Q: What does rev-vdW-DF2 give for an Fe(100) substrate with a pseudomorphic Zn coating (remark: the same calculation in r2SCAN+rVV10 missed its lab check on wetting; the program warned about an electronic state)?
A: The burial energy per atom of the first monolayer, below the substrate's top layer is 1.11 eV.

Q: What does RPBE give for an Ru(0001) substrate with a pseudomorphic V coating (remark: the same calculation in r2SCAN+rVV10 missed its lab check on wetting; a layer relaxed to another structure in this method)?
A: The burial energy per atom of the first monolayer, below the substrate's top layer is -0.54 eV.

Q: What does r2SCAN+rVV10 give for pseudomorphic Ni on Pt(110) (remark: this method missed its lab check on wetting; the program warned about an electronic state; the slab's magnetism may be an artefact)?
A: The burial energy per atom of the first monolayer, below the substrate's top layer is 0.23 eV.

Q: What does r2SCAN+rVV10 give for an Pd(100) substrate with a pseudomorphic Ru coating (remark: this method missed its lab check on wetting; the program warned about an electronic state; the slab's magnetism may be an artefact)?
A: The burial energy per atom of the first monolayer, below the substrate's top layer is -0.64 eV.

Task: estimate the rev-vdW-DF2 result for an Fe(100) substrate with a pseudomorphic Cu coating (remark: the same calculation in r2SCAN+rVV10 missed its lab check on wetting; the program warned about an electronic state).
Answer: burial energy per atom of the first monolayer, below the substrate's top layer 0.83 eV

Q: What does r2SCAN+rVV10 give for an Pd(100) substrate with a pseudomorphic Re coating (remark: this method missed its lab check on wetting; the program warned about an electronic state; the slab's magnetism may be an artefact)?
A: The burial energy per atom of the first monolayer, below the substrate's top layer is -1.28 eV.

Task: estimate the RPBE result for an Pd(110) substrate with a pseudomorphic W coating (remark: the same calculation in r2SCAN+rVV10 missed its lab check on wetting; the slab's magnetism may be an artefact).
Answer: burial energy per atom of the first monolayer, below the substrate's top layer -1.23 eV

Task: estimate the r2SCAN+rVV10 result for pseudomorphic Ag on Pd(110) (remark: this method missed its lab check on wetting; the slab's magnetism may be an artefact).
Answer: burial energy per atom of the first monolayer, below the substrate's top layer 0.38 eV